First-principles data

- trigonal Al3Ni2 in No. 164, magnesium atom occupying an aluminum lattice site (MgAl), the 2d Al site: DFT-r2SCAN (remark: not checked against measurements) defect formation energy relative to the lowest-energy Mg site at the Ni-rich limit where a native defect becomes spontaneous 0.00 eV, defect formation energy relative to the lowest-energy Mg site at the Al-rich limit where a native defect becomes spontaneous 0.41 eV, formation energy relative to the most stable Mg site, at the midpoint of the chemical potential range 0.08 eV
- tetragonal TiAl3 in No. 139, magnesium atom occupying an aluminum lattice site (MgAl), the 2b Al site, D022 structure: DFT-PBEsol (remark: not checked against measurements) defect formation energy relative to the lowest-energy Mg site at the Al-rich limit where a native defect becomes spontaneous 1.17 eV, defect formation energy relative to the lowest-energy Mg site at the Ti-rich limit where a native defect becomes spontaneous 0.00 eV, formation energy relative to the most stable Mg site, at the midpoint of the chemical potential range 0.00 eV